Calculated properties

Crystal & Case & Functional & Remark & new F–Ga bond length in the product [Å] & new Si–O bond length in the product [Å] \\
\hline
clean β-Ga$_{2}$O$_{3}$(010) & ligand transfer O* + SiF4 → O-SiF3* + F*, which hands F to a top Ga atom (originally bonded to 3 O), 1.37 nm^2 surface supercell & r²SCAN+rVV10 & the surface is metastable, as it has a lower form & 1.74 & 1.68 \\